Calculated properties

Within PBE0-D3(BJ)/SMD//B3LYP-D4, OH⁻ attack on an In(OH)2(H2O)-PH2 cluster representing InP with In–P bond rupture in aqueous medium (hydrolysis reaction, 4 additional explicit waters, etchant concentration 1 mol/L) (remark: this method missed its lab check; includes the metal's uptake of water; the metal may hold too few waters) is found to have a Gibbs free energy of association of the separated reactants into the reactant complex at 25 °C of -42.2 kJ/mol, a Gibbs free energy of the 1st TS referenced to reactants at infinite separation, In–P bond cleavage, T = 25 °C of 65.9 kJ/mol, a G(INT) − G(separated reactants), bond broken, no new non-aqua group on the metal, 25 °C of 53.5 kJ/mol, a free energy of the hydrogen-transfer transition state TS2 with respect to the isolated reactants at 25 °C of 57.7 kJ/mol and a free energy of the product complex with respect to the isolated reactants at 25 °C of -0.3 kJ/mol.
Within LC-ωPBE-D3(BJ)/SMD//B3LYP-D4, the reaction of the SiGe model cluster Ge(OH)3-SiH3 with HF2⁻ and NH4⁺ in water that breaks the Ge–Si bond (3 additional explicit water molecules, 1 M preassociated etchant, associative pathway) (remark: this method missed its lab check) is found to have a Gibbs free energy of association of the separated reactants into the reactant complex at 25 °C of 12.7 kJ/mol, a free energy of the Ge–F bond-forming transition state TS1 relative to the isolated reactants at 25 °C of 45.5 kJ/mol, a relative Gibbs energy of the intermediate adduct (25 °C, separated reactants taken as zero) of 36.4 kJ/mol, a relative Gibbs energy of TS2 at 25 °C (Ge-Si cleavage and 2 H transfers, separated reactants set to zero) of 175.9 kJ/mol and a free energy of the product complex with respect to the isolated reactants at 25 °C of 13.4 kJ/mol.
AcOOH-mediated oxidation of the silicon model compound Si(OH)3–SiF3 at its Si–Si bond in water (3 more waters included explicitly, 1 mol dm⁻³ etchant, oxidation proceeds stepwise) was studied in ωB97M-V/SMD//B3LYP-D4 (remark: this method missed its lab check), where its Gibbs free energy of association of the separated reactants into the reactant complex at 25 °C equals 8.5 kJ/mol, its free energy of TS1 (Si–O formation with H transfer) relative to the isolated reactants at 25 °C equals 24.5 kJ/mol, its free energy of the intermediate before bond cleavage with respect to the isolated reactants at 25 °C equals 9.7 kJ/mol, its second transition-state free energy at 25 °C for silicon–oxygen bond formation with hydrogen transfer and cleavage of the Si–Si and O–O bonds, referenced to infinitely separated reactants equals 31.6 kJ/mol and its free energy of the product complex with respect to the isolated reactants at 25 °C equals -576.5 kJ/mol.
Within LC-ωPBE-D3(BJ)/SMD//B3LYP-D4, hydrolysis of the Si–O bond in the SiO2 cluster model Si(OH)2F-OSi(OH)3 by H2O in aqueous solution (without additional explicit water molecules, etchant 1 mol L⁻¹, associative route) (remark: this method missed its lab check) is found to have a Gibbs free energy of association of the separated reactants into the reactant complex at 25 °C of 5.6 kJ/mol, a free energy of the Si–O bond-forming transition state TS1 relative to the isolated reactants at 25 °C of 46.1 kJ/mol, a relative Gibbs energy of the intermediate adduct (25 °C, separated reactants taken as zero) of 40.7 kJ/mol, a ΔG‡ of the second TS (Si–O scission with H transfer, 25 °C) measured from the separated reactants of 132.0 kJ/mol and a free energy of the product complex with respect to the isolated reactants at 25 °C of 32.8 kJ/mol.
Within DLPNO-CCSD(T)/CBS//B3LYP-D4 plus ωB97M-V/SMD solvation, H3O⁺-mediated hydrolytic rupture of the Ge–N bond of the oxidized germanium nitride surface model GeF3-NH2 in aqueous acid (3 additional explicit water molecules, 1 M etchant, associative mechanism) (remark: this method missed its lab check) is found to have a Gibbs free energy of association of the separated reactants into the reactant complex at 25 °C of 36.9 kJ/mol, a free energy of the Ge–O bond-forming transition state TS1 relative to the isolated reactants at 25 °C of 39.0 kJ/mol, a Gibbs free energy at 25 °C of adduct intermediate Int1 referenced to the infinitely separated reactants of 28.6 kJ/mol, a Gibbs free energy of the second intermediate (adduct) relative to the separated reactants at 25 °C of -9.5 kJ/mol, a ΔG(TS3, Ge–O formation) vs. separated reactants at 25 °C of 1.9 kJ/mol and a Gibbs free energy change for forming the third intermediate (adduct) from the isolated reactants at 25 °C of -44.2 kJ/mol.
OH⁻ attack on an InF2(H2O)-NHIn(OH)2(H2O) cluster representing InN with In–N bond rupture in aqueous medium (hydrolysis reaction, 3 additional explicit waters, etchant concentration 1 mol/L) was studied in r²SCAN-D4/SMD//B3LYP-D4 (remark: this method missed its lab check; includes the metal's uptake of water; the metal may hold too few waters; forms with a further bridge, which can be much lower, were left out), where its Gibbs free energy of association of the separated reactants into the reactant complex at 25 °C equals -82.2 kJ/mol, its relative Gibbs free energy of the In–N cleavage TS at 25 °C (separated reactants = 0) equals -23.7 kJ/mol and its free energy of the product complex with respect to the isolated reactants at 25 °C equals -99.4 kJ/mol.
Within r²SCAN-D4/SMD//B3LYP-D4, Al–Sb bond cleavage in AlCl2(H2O)-SbH2 (a cluster model of AlSb) by HF in aqueous solution (3 extra explicit H2O, [etchant] = 1 M, incoming ligand coordinates to the metal first) (remark: this method missed its lab check; includes the metal's uptake of water; the metal may hold too few waters) is found to have a Gibbs free energy of association of the separated reactants into the reactant complex at 25 °C of -3.9 kJ/mol, a free energy of TS1 (Al–F formation with H transfer) relative to the isolated reactants at 25 °C of 18.0 kJ/mol, a ΔG(INT) relative to isolated reactants (bond unbroken, new metal-bound group other than H₂O, T = 25 °C) of -32.4 kJ/mol, a relative Gibbs energy of TS2 at 25 °C (Al-Sb cleavage and 2 H transfers, separated reactants set to zero) of 6.0 kJ/mol and a free energy of the product complex with respect to the isolated reactants at 25 °C of -110.6 kJ/mol.
Within DLPNO-CCSD(T)/CBS//B3LYP-D4 plus ωB97M-V/SMD solvation, the Si-Si cleavage reaction between F⁻(aq) and the SiH(SiH3)2-SiH3 cluster model of silicon (2 additional explicit water molecules, 1 M etchant, associative mechanism) (remark: this method missed its lab check) is found to have a Gibbs free energy of association of the separated reactants into the reactant complex at 25 °C of 30.8 kJ/mol, a free energy of the Si–F bond-forming transition state TS1 relative to the isolated reactants at 25 °C of 57.5 kJ/mol, a Gibbs free energy at 25 °C of adduct intermediate Int1 referenced to the infinitely separated reactants of 50.2 kJ/mol, a ΔG(TS2, Si–Si cleavage) vs. separated reactants at 25 °C of 106.4 kJ/mol, a Gibbs free energy of the second intermediate (bond cleaved, new group on the central atom) relative to the separated reactants at 25 °C of 90.9 kJ/mol and a relative Gibbs energy of TS3 at 25 °C (Si-O bond formation and H transfer, separated reactants = 0) of 107.7 kJ/mol.
Within PBE0-D3(BJ)/SMD//B3LYP-D4, the aqueous cleavage of the Sn-O bond of Sn(OH)3-OSn(OH)3 (a cluster model of SnO2) by HF2⁻ (4 further explicit waters, etchant at 1 mol/L, a path on which the metal first binds the new group) (remark: this method missed its lab check; includes the metal's uptake of water; the metal may hold too few waters; forms with a further bridge, which can be much lower, were left out) is found to have a Gibbs free energy of association of the separated reactants into the reactant complex at 25 °C of -80.8 kJ/mol, a free energy of TS1 (Sn–F formation with H transfer) relative to the isolated reactants at 25 °C of -59.2 kJ/mol, a Gibbs free energy of the first intermediate (bond intact, new non-water ligand on the metal) relative to the separated reactants at 25 °C of -116.3 kJ/mol, a Gibbs energy change from the separated reactants to transition state 2 (formation of the Sn–F bond accompanied by hydrogen transfer) at 25 °C of -77.1 kJ/mol, a ΔG of the second intermediate vs. separated reactants (bond intact, new ligand other than H2O on the metal, 25 °C) of -132.4 kJ/mol and a ΔG‡ for Sn-O bond cleavage via TS3 measured from the separated reactants at 25 °C of -82.9 kJ/mol.
Within ωB97M-V/C-PCM//B3LYP-D4, the H3O⁺-assisted cleavage of the Si–N bond of SiF3-NHSi(NH2)3 (a Si3N4 model cluster) by HF in water (3 additional explicit water molecules, 1 M preassociated etchant, associative pathway) (remark: this method missed its lab check) is found to have a Gibbs free energy of association of the separated reactants into the reactant complex at 25 °C of -37.9 kJ/mol, a Gibbs free energy of the first transition state (Si-F bond formation and 2 H transfers) relative to the separated reactants at 25 °C of -12.9 kJ/mol, a Gibbs free energy at 25 °C of adduct intermediate Int1 referenced to the infinitely separated reactants of -85.4 kJ/mol, a free energy of the hydrogen-transfer transition state TS2 with respect to the isolated reactants at 25 °C of -40.2 kJ/mol, a Gibbs free energy of the second intermediate (adduct) relative to the separated reactants at 25 °C of -65.5 kJ/mol and a ΔG(TS3, Si–O formation) vs. separated reactants at 25 °C of -56.8 kJ/mol.
In–Sb oxidation by Br2(aq) in InSb modeled as the InCl2(H2O)-SbH2 cluster (3 more waters included explicitly, 1 mol dm⁻³ etchant, oxidation proceeds stepwise) was studied in PBE0-D3(BJ)/SMD//B3LYP-D4 (remark: this method missed its lab check; includes the metal's uptake of water; the metal may hold too few waters), where its Gibbs free energy of association of the separated reactants into the reactant complex at 25 °C equals 16.6 kJ/mol, its Gibbs energy of the intermediate relative to the separated reactants (with the bond whole and no new group other than water on the metal after the oxidant has split, 25 °C) equals -170.9 kJ/mol and its free energy of the product complex with respect to the isolated reactants at 25 °C equals -208.9 kJ/mol.
Al–O bond rupture upon HF2⁻ attack on the Al-silicate model compound Al(OH)2(H2O)-OSi(OH)3 in aqueous media (3 extra explicit H2O, [etchant] = 1 M, incoming ligand coordinates to the metal first) was studied in r²SCAN-D4/SMD//B3LYP-D4 (remark: this method missed its lab check; includes the metal's uptake of water; the metal may hold too few waters; forms with a further bridge, which can be much lower, were left out), where its Gibbs free energy of association of the separated reactants into the reactant complex at 25 °C equals -39.0 kJ/mol.
Within r²SCAN-D4/SMD//B3LYP-D4, the Si-Si bond of SiH(OH)-Si on an edge of an H-terminated ten-atom silicon cluster (a (100) surface model), oxidized by H2O2 in the presence of HCl in water (multi-step oxidation pathway, 3 extra explicit waters, 1 mol L⁻¹ pre-associated etchant) (remark: this method missed its lab check) is found to have a Gibbs free energy of association of the separated reactants into the reactant complex at 25 °C of 14.9 kJ/mol, a relative Gibbs energy of the intermediate adduct (25 °C, separated reactants taken as zero) of 52.5 kJ/mol, a free energy of the second transition state (formation of the Si-O bond, cleavage of the Si-Si and O-O bonds and 2 hydrogen transfers) with respect to the isolated reactants at 25 °C of 74.5 kJ/mol and a free energy of the product complex with respect to the isolated reactants at 25 °C of -487.2 kJ/mol.
the splitting of the silicon–hydrogen bond of SiH(SiH3)2–H (a cluster mimicking silicon) by HF dissolved in water (4 additional explicit water molecules, 1 M etchant, associative mechanism) was studied in r²SCAN-D4/SMD//B3LYP-D4 (remark: this method missed its lab check), where its Gibbs free energy of association of the separated reactants into the reactant complex at 25 °C equals 30.7 kJ/mol, its relative Gibbs energy of the intermediate adduct (25 °C, separated reactants taken as zero) equals 75.7 kJ/mol, its Gibbs free energy of TS2 (Si–H cleavage and 2 H transfers) relative to the separated reactants at 25 °C equals 73.4 kJ/mol and its free energy of the product complex with respect to the isolated reactants at 25 °C equals -22.2 kJ/mol.
Within PBE0-D3(BJ)/SMD//B3LYP-D4, aqueous HF attack breaking the Si-O bond of Si(CH2OH)(OH)2-OSiH3 (cluster model of a low-k dielectric film or a silane monolayer) (3 additional explicit water molecules, 1 M etchant, associative mechanism) (remark: this method missed its lab check) is found to have a Gibbs free energy of association of the separated reactants into the reactant complex at 25 °C of 13.9 kJ/mol, a free energy of the Si–F bond-forming transition state TS1 relative to the isolated reactants at 25 °C of 49.6 kJ/mol, a Gibbs free energy at 25 °C of adduct intermediate Int1 referenced to the infinitely separated reactants of 38.6 kJ/mol, a ΔG(TS2, 2 H transfers) vs. separated reactants at 25 °C of 38.5 kJ/mol, a Gibbs free energy of the second intermediate (adduct) relative to the separated reactants at 25 °C of 38.3 kJ/mol and a ΔG‡ for Si-O bond cleavage via TS3 measured from the separated reactants at 25 °C of 42.9 kJ/mol.
Within LC-ωPBE-D3(BJ)/SMD//B3LYP-D4, the aqueous cleavage of the Si-N bond of Si(OSiH3)3-NHSiH3 (a cluster model of silicon oxynitride) by OH⁻ with N(CH3)4⁺ (3 further explicit waters, etchant at 1 mol/L, its parts already together, associative path) (remark: this method missed its lab check) is found to have a Gibbs free energy of association of the separated reactants into the reactant complex at 25 °C of 29.5 kJ/mol, a free energy of the Si–O bond-forming transition state TS1 relative to the isolated reactants at 25 °C of 39.9 kJ/mol, a relative Gibbs energy of the intermediate adduct (25 °C, separated reactants taken as zero) of -9.8 kJ/mol, a relative Gibbs energy of TS2 at 25 °C (Si-N cleavage and 2 H transfers, separated reactants set to zero) of 38.4 kJ/mol and a free energy of the product complex with respect to the isolated reactants at 25 °C of -46.0 kJ/mol.